Simulation summary

RPBE predicts that Ir/Ir(111), single adatom at an A-type step with alternating Ir and Ag edge atoms (remark: the adatom is metastable, as it's lower once it enters or rearranges the surface; the added element's arrangement is assumed) has a total-energy difference, adatom at the base of the step minus adatom on the terrace of -0.917 eV.
optB88-vdW on rev-vdW-DF2 geometries predicts that an ordered monolayer of the thiol C11H24OS (R-SH → RS* + H*, R = 11-hydroxyundecyl, H* on a surface anion) on clean (101) facet of anatase-phase TiO2 (molecular coverage 5.17 nm⁻², 2 per periodic cell) (remark: this kind of calculation missed its lab check; such changes were mostly too negative; protons moved, so the layer isn't quite the equation's product) has a work function change upon coating (vacuum level shift, no band bending) of -0.44 eV.
ωB97M-V//ωB97X-D3(BJ) gives the vapor-phase conversion of SiCl(CH3)3 and BH3 into SiH(CH3)3 and BH2Cl by exchange of ligands (remark: not checked against measurements) a ΔH_r(T = 298 K) of 17.1 kJ/mol, a ΔG of reaction at 100 °C and 1 bar of 11.4 kJ/mol, a ΔG of reaction at 200 °C and 1 bar of 10.1 kJ/mol, a ΔG of reaction at 300 °C and 1 bar of 8.8 kJ/mol and a ΔG of reaction at 400 °C and 1 bar of 7.6 kJ/mol.
HSE06 on r²SCAN geometries predicts that an In atom (neighbours O at 2.12, 2.15, 2.15 and 2.26 Å; H at 1.79 Å; nearest metal Ga at 3.08 Å; 1.79 Å from the defect) at an O vacancy holding one H (charge +1; as H on metal; the missing O was bonded to 4 In; nearest metals In at 2.0 Å, In at 2.3 Å, In at 2.6 Å, In at 2.6 Å and In at 3.5 Å) in amorphous In-Ga-Zn oxide (In:Ga:Zn = 4:1:1) (remark: such values missed their lab check, which had only other elements; a learned potential made the glass) has a quadrupole coupling constant C_Q of ¹¹⁵In of 404 MHz and an asymmetry parameter of the nuclear quadrupole interaction of 0.67.
rev-vdW-DF2 predicts that Ni_2 on low-temperature (α) cristobalite SiO2(101), 4.9 F·nm⁻² (unreacted on the surface) (remark: the same calculation in r2SCAN+rVV10 missed its lab check; rests on an intact structure that is metastable against reacting with the surface; the flat form isn't level) has an energy of the heaped or upright form less the flat-lying form of 0.02 eV.
B2GP-PLYP-D3(BJ)//ωB97X-D3(BJ) gives the gas-phase dissociative ionization e⁻ + C6HF5 → C6F5⁺ + H + 2 e⁻ (parent molecule: pentafluorobenzene) (remark: this method's mean absolute error is over its lab check's limit; a ground state's spin is unsure) a 0 K thermochemical limit for the reaction of 14.76 eV.
optB88-vdW//rev-vdW-DF2 predicts that the reaction Rh(acac)(CO)2(g) + 3/2 CH3OH(g) → Rh(s) + 3/2 HCHO(g) + 3/2 C2H2(g) + 4 CO(g) + 7/2 H2(g) (acac: acetylacetonate) (remark: this method missed its lab check, putting depositions too far uphill) has an electronic energy change of the reaction, ΔE of 9.49 eV, a Δ_rG at 200 °C, p_i = 1 bar for every gas of 2.91 eV, a Δ_rG at 300 °C, p_i = 1 bar for every gas of 1.79 eV and a Δ_rG at 400 °C, p_i = 1 bar for every gas of 0.66 eV.
scalar-relativistic r²SCAN predicts that a neutral N atom interacting with a neutral Ca atom in vacuum (lowest-energy state found, classical scattering from the repulsive branch, as a function of c.m. collision energy) (remark: not checked against measurements) has a MTCS at 100 eV of 2.01 Å².
LAK on r²SCAN geometries predicts that an O atom (bonded to 2 In and 2 Zn at 1.96 to 2.22 Å) in low-density a-InGaZnO4 (ρ = 5.24 g/cm³) (defect-free, melt-quenched sample 3) (remark: such values missed their lab check; a learned potential made the glass) has a NQCC C_Q for ¹⁷O of 2.57 MHz.
non-spin-polarized r²SCAN+rVV10//rev-vdW-DF2 in VASP predicts that the reaction Ta(NH3)Cl2* → Ta(NH3)Cl* + Cl* on ε-TaN(10-11) (remark: the same calculation in rev-vdW-DF2 missed its lab check; these minima needn't be the lowest) has a ΔE‡_fwd relative to the local minimum adjoining the TS on the reactant side of 0.066 eV and a reverse activation energy relative to the adjacent product-side local minimum of 0.587 eV.
ωB97M-V//ωB97X-D3(BJ) gives the gas-phase electron-impact dissociative ionization MnF + e⁻ → F⁺ + Mn + 2e⁻ (remark: not checked against measurements) a 0 K thermochemical limit for the reaction of 21.83 eV.
PBE0-D3(BJ)//ωB97X-D3(BJ) gives the dissociative attachment process e + TaCl2Br3 → Cl⁻ + TaClBr3 in the gas phase (remark: not checked against measurements) a 0 K thermochemical limit for the reaction of 0.04 eV.
GGA-PBEsol gives the band of the antisymmetric N-H stretch of weakly hydrogen-bonded NH2 bonded to Si (the higher in wavenumber of 2 such; one mode per cell) at the reacting site after the step Mo(CO)6 → Mo(CO)5* + CO on β-Si3N4(0001) with 6.0 NH2 and 6.0 NH per nm² (1.5 nm² cell) (remark: not checked against measurements; the product may have lower forms) an I_IR per cell (E ⊥ surface) of 24 km/mol.
RPBE predicts that vacancy-mediated Ta diffusion on the Mo sublattice in Mo (path: the lowest for long-range travel) (remark: a rival form or path lies close; the same calculation in PBEsol missed its lab check) has a lowest principal value of the elastic dipole difference, saddle point minus orientation-averaged ground state (positive = expansive) of -3.8 eV, a ΔP_2 (ΔP_1 ≤ ΔP_2 ≤ ΔP_3), principal values of the saddle-point elastic dipole minus the orientation-averaged ground-state dipole, positive = expansive of 2.2 eV and a maximum eigenvalue of the elastic dipole difference P_saddle − ⟨P_gs⟩, with ⟨ ⟩ the average over orientations (positive = expansive) of 2.9 eV.
r²SCAN gives H bound to the C vacancy in niobium carbide NbC (Fm-3m, #225) (H coordinated by 6 Nb) (remark: rough, from a coarse k-mesh) a relaxation volume of -0.5 Å³.
r²SCAN with semicore states gives an O atom (bonded to 3 In at 2.03 to 2.09 Å) in amorphous In-Zn mixed oxide with a molar In-to-Zn ratio of 5:1 (defect-free, melt-quenched sample 1) (remark: such values missed their lab check; a learned potential made the glass) a NQCC C_Q for ¹⁷O of 5.21 MHz.
LAK on r²SCAN geometries predicts that the F-43m InP host with silicon incorporated at 1.56% of the phosphorus lattice positions (3.1×10²⁰ cm⁻³) (ordered neutral dopants, r2SCAN+rVV10 lattice parameters of the pristine host, spin-orbit coupling neglected) (remark: the same calculation in HSE06 missed its lab check) has a blue shift of the absorption edge of 0.120 eV.
optB88-vdW//r²SCAN+rVV10 gives Si2Cl6 adsorbed on a full inhibitor layer of butanethiol (bound by BuSH → C4H9* + S* + ½ H2; 2.7 per nm²), less one molecule per cell, on clean W(110) surface (simulation cell cross-section 1.48 nm²) (remark: not checked against measurements) an adsorption energy of the intact molecule, negative when bound of -0.88 eV.
r²SCAN gives the recoil ejection of Br from the surface of H-passivated Si(100)-2×1 (one H on every dimer atom) after H-to-Br exchange at an areal density of 0.8 nm⁻² (PKA: outermost Br with 1 Br–Si bond to the surface, direction: outward normal, cell: 1.18 nm², temperature: 0 K) (remark: Bader's method divides the host's own bonds unreliably) a mean Bader charge ⟨q_Si⟩ of its bonding partners before the recoil of 0.46 e.
harmonic transition-state theory on RPBE//rev-vdW-DF2 gives the Al(CH3)2Cl2* + ScCl2* → Al(CH3)Cl2* + Sc(CH3)Cl2* step on the (111) surface of Al3Sc with mixed Al/Sc termination (remark: the saddle is only one stage's, and another may be higher; DFT didn't follow the whole path) a log10 of the site-normalized forward rate constant in s⁻¹ at unit coverages, 200 °C of 3.9, a log10 of the site-normalized forward rate constant in s⁻¹ at unit coverages, 300 °C of 5.6, a log10 of the site-normalized forward rate constant in s⁻¹ at unit coverages, 400 °C of 6.7 and a log10 of the reverse rate constant in s⁻¹ at 300 °C, per site at unit coverages of 4.4.
PBEsol on r²SCAN+rVV10 geometries predicts that a wurtzite Al0.67Sc0.33N(0001) film sandwiched between two Al(111) electrodes under short-circuit boundary conditions (8 cation planes thick, ordered alloy with zigzag chains of the rarer cation, fcc Al strained to fit the film, abrupt single-domain model, with 1/3 O added for each outermost cation at its top interface) (remark: not checked against measurements; an electrode reconstructed; such voltages were far off in lab checks, mostly with the wrong sign) has an internal bias voltage at zero displacement field (top minus bottom electron barrier height) of 0.37 V.
r²SCAN + SOC + Boltzmann transport gives CsCl-type IrAl (remark: the same calculation in r2SCAN missed its lab check) a resistivity due to electron-phonon scattering at 295 K of 4.37 uOhm cm, a resistivity due to electron-phonon scattering at 373 K of 5.72 uOhm cm and a resistivity due to electron-phonon scattering at 673 K of 10.4 uOhm cm.
TASK gives Ca2MgPt2 (Immm) (remark: not checked against measurements) a G/A (ballistic) across (001) of 0.378 ×10¹⁵ S/m², a G/A (ballistic) across (100) of 0.520 ×10¹⁵ S/m², a G/A (ballistic) across (010) of 0.576 ×10¹⁵ S/m², a G/A (ballistic) across (110) of 0.553 ×10¹⁵ S/m², a G/A (ballistic) across (101) of 0.523 ×10¹⁵ S/m² and a G/A (ballistic) across (011) of 0.535 ×10¹⁵ S/m².
scalar-relativistic Hartree-Fock predicts that an isolated Se⁰–Se⁰ atom pair (lowest-energy electronic solution found, vs. two non-interacting atoms) (remark: not checked against measurements) has a potential energy of interaction with the atoms 1.2 Å apart of 58.77 eV, a potential energy of interaction with the atoms 1.3 Å apart of 37.95 eV, a potential energy of interaction with the atoms 1.4 Å apart of 23.77 eV, a potential energy of interaction with the atoms 1.5 Å apart of 14.21 eV, a potential energy of interaction with the atoms 1.6 Å apart of 7.863 eV and a potential energy of interaction with the atoms 1.8 Å apart of 1.205 eV.